Simulation summary

HSE06 on r²SCAN geometries predicts that a Zn atom (bonded to 4 O; 3.48 Å from the defect) at interstitial H (charge -1; as H on metal; nearest metals Zn at 1.8 Å, Ga at 1.8 Å, Zn at 2.2 Å, Zn at 2.5 Å and Zn at 2.7 Å) in a-InGaZnO (In:Ga:Zn = 1:1:4) (remark: such values missed their lab check; a learned potential made the glass; usually not the lowest form at this charge; the sign means little, as η is near 1) has a ⁶⁷Zn NQCC (C_Q) of -13.3 MHz. harmonic transition-state theory on optB88-vdW//rev-vdW-DF2 gives the reaction Sc(MeCp)3* + H* → Sc(MeCp)2* + MeCpH* on Sc/Si-terminated ScSi(010) (axes c < a < b) (MeCpH: 1-methylcyclopentadiene) (remark: the same calculation in rev-vdW-DF2 missed its lab check on barriers; the saddle is only one stage's, and another may be higher; DFT didn't follow the whole path) a log10 of the site-normalized backward rate constant in s⁻¹ at unit coverages, 300 °C of 0.2. CCSD(T)//ωB97X-D3(BJ) gives the ligand-exchange reaction SiH₃N(CH₃)₂(g) + Ga(CH₃)₃(g) → SiH₂(CH₃)(N(CH₃)₂)(g) + GaH(CH₃)₂(g) (remark: not checked against measurements) a H(products) − H(reactants) at 298 K of -9.9 kJ mol⁻¹. r²SCAN+rVV10 gives a near-interface Si dangling bond with three O neighbours in SiO₂/Si(001) (model 3) (3.6 Å into the amorphous SiO2 from interface 2, total charge 0, reaction: Si-H + NH3 → Si-NH2 + H2) (remark: one path at one site in one model; the reactants have a lower arrangement; not checked against measurements) a forward reaction barrier of 1.39 eV. r²SCAN molecular dynamics gives the recoil ejection of SiCl from the surface of Si0.5Ge0.5(100)-(2×1), with one H on each dimer atom, then modified (added HCl: 0.8 per nm²) (kick along the outward normal to the group SiCl as a whole, which has 1 Si-Si and 2 Si-Ge bonds to the surface and whose Si lies 1.93 Å below the highest atom, 1.22 nm² cell at 0 K, one trajectory after a recoil of 8.763 eV) a magnetic moment summed over the atomic spheres of the SiCl at 10.02 fs of 0.00 Bohr magnetons, a magnetic moment summed over the atomic spheres of the SiCl at 20.92 fs of 0.00 Bohr magnetons, a magnetic moment summed over the atomic spheres of the SiCl at 35.04 fs of 0.00 Bohr magnetons, a magnetic moment summed over the atomic spheres of the SiCl at 50.44 fs of 0.01 Bohr magnetons, a magnetic moment summed over the atomic spheres of the SiCl at 70.24 fs of 0.00 Bohr magnetons and a magnetic moment summed over the atomic spheres of the SiCl at 92.24 fs of 0.00 Bohr magnetons. r²SCAN-D4//ωB97X-D3(BJ) predicts that the exchange reaction WH(O)F₃(g) + BH₃(g) → WH₂(O)F₂(g) + BH₂F(g) (remark: not checked against measurements) has an enthalpy of the singlet transition state for step 2 of 2 relative to the separated reactants at 298 K of -36.4 kJ mol⁻¹. PW6B95-D3(BJ)//ωB97X-D3(BJ) gives an intermediate of the gas-phase protolysis Ir(hfac)(CO)2 + N2H4 → Ir(NH2NH)(CO)2 + Hhfac (singlet, whose only reacting bonds are the old H-N and the new Ir-N; Hhfac: hexafluoroacetylacetone (enol), hfac: hexafluoroacetylacetonate) (remark: not checked against measurements) an enthalpy change from the free reactants at 298 K of 20.7 kJ mol⁻¹. r²SCAN+rVV10 predicts that a surface Ta atom (bonded to 5 N, and to F of the adsorbate; 0.5 Å below the adsorbate-free surface's top heavy atom; one of 4 alike) beside reacted SF4 (split into S (on Ta) and 4 × F (on Ta)) on bare, distorted (100) surface of cubic TaN (adsorbed at an areal density of 0.65/nm²) (remark: the thin slab distorts; the surface is metastable, as it has a lower form; other products may be lower) has a shortest Ta–N bond length of 2.18 Å, a longest Ta–N bond length of 2.30 Å and a surface–adsorbate Ta–F bond length of 1.89 Å. r2SCAN meta-GGA gives a Ga atom (bonded to 4 O at 1.82 to 1.86 Å) (the lower in coupling of 2 such) in amorphous oxide of Ga and Zn in the atomic ratio 1:2 (undefected host, quenched structure no. 7) (remark: such values missed their lab check; a learned potential made the glass) a NQCC C_Q for Ga-71 of 8.9 MHz and an electric field gradient asymmetry parameter of 0.58. HSE06-D3//r²SCAN+rVV10 gives BCl3 adsorbed on GaN(10-10), with one F on each top Ga and one H on each top N (coverage 1.01 per nm², intact) (remark: not checked against measurements; at best metastable, as a reacted form is lower in r2SCAN+rVV10) an adsorption energy, negative when adsorption is favourable of -0.53 eV. DD-r²SCAN predicts that Hf on Si's site next to N on O's site in α-quartz SiO2 [P3221] (in its lowest form at each charge) (remark: the supercell may bias an open shell's anisotropy; depends on the cell's size; not checked against measurements) has a slope of defect formation energy vs. (001) biaxial tensile strain, charge state +2, Fermi level at VBM of -50 meV/%, a lowest slope of formation energy vs. tensile strain among defect orientations, uniaxial stress along [100], charge +2, Fermi level at the valence band maximum of -114 meV/% and a formation energy change per unit tensile strain under [100] uniaxial stress, highest value over orientations, q = +2, E_F at the valence band maximum of 86 meV/%. r²SCAN ΔSCF on r²SCAN+rVV10 geometries gives a Cl atom (in C2H6ClSi; bonded to Si, and to Ti of the surface) of reacted SiMe2Cl2 (split into C2H6ClSi (on Ti) and Cl (on Ti)) on clean TiN(100) (adsorbed at an areal density of 0.86/nm²) (remark: its lab check passed, but had no case like this; other products may be lower) a Cl 2p3/2 BE (vs. E_F, one-point calibration to experiment) of 199.58 eV. HSE06-D3(BJ)//r²SCAN+rVV10 with a ωB97M-V cluster correction predicts that the reaction H(g) + Cl* → HCl(g) (abstraction by a radical) at a surface Sn atom next to Ge on Cl-covered Ge(001)-2×1 (2.56 nm² cell) (remark: not checked against measurements) has a precursor-state adsorption energy before reaction (negative = bound) of 0.00 eV, an energy of the separated products relative to the separated reactants of -1.12 eV, a reaction energy excluding product desorption (separated reactants to adsorbed products) of -1.40 eV and an E_des of the gaseous product of 0.28 eV. HISS gives Zn on Sn's site in rutile SnO2 [P42/mnm] (net spin 1 μB at charge -1 and 0 μB at charge -2) (remark: from an extrapolated curve; such barriers missed their lab check, and real ones can be far lower) a classical barrier to hole trapping by the defect in charge state -2, from configuration-coordinate curves of 0.07 eV. transition-state theory with Eckart tunneling on PW6B95-D3(BJ)//ωB97X-D3(BJ) gives the gas-phase reaction Ru(dmpd)2 + C6H5OH → Ru(OC6H5)(dmpd) + Hdmpd (second reactant: a molecular model of a phenolic hydroxyl; surface modeled: an oxidised carbon mask, or a resist; Hdmpd: 2,4-dimethyl-1,3-pentadiene, dmpd: 2,4-dimethylpentadienyl) (remark: not checked against measurements; part of the path wasn't followed, so the barrier may be higher) a log₁₀[k_∞(100 °C)/(cm³ molec⁻¹ s⁻¹)] of -24.7, a log₁₀[k_∞(200 °C)/(cm³ molec⁻¹ s⁻¹)] of -22.9, a log₁₀[k_∞(300 °C)/(cm³ molec⁻¹ s⁻¹)] of -21.7 and a log₁₀[k_∞(400 °C)/(cm³ molec⁻¹ s⁻¹)] of -20.8. r2SCAN meta-GGA gives a Ga atom (bonded to 4 O; 3.67 Å from the defect) at an O vacancy holding two H (charge +2; as one H on metal and a hydroxyl; the missing O was bonded to 2 Ga and 1 Zn; nearest metals Ga at 1.8 Å, Ga at 1.9 Å, Zn at 3.2 Å, Ga at 3.4 Å and Ga at 3.5 Å) in amorphous oxide of Ga and Zn in the atomic ratio 2:1 (remark: such values missed their lab check; a learned potential made the glass) a NQCC C_Q for Ga-71 of -16.0 MHz and an electric field gradient asymmetry parameter of 0.36.